Computed values

Formula & Functional & d$_{TS}$(Al-N), breaking bond [Å] & Magnitude of the TS imaginary frequency with the slab atoms held fixed [cm^-1] & net Bader charge of the adsorbate at the transition state [e] & ZPVE correction to the forward barrier height [eV] \\
\hline
reaction Al(N(CH3)2)(EtCp)* → Al(EtCp)* + N(CH3)2* on Al-terminated Ni2Al3(10-11) & rev-vdW-DF2 & 2.90 & 157 & -2.09 & -0.04 \\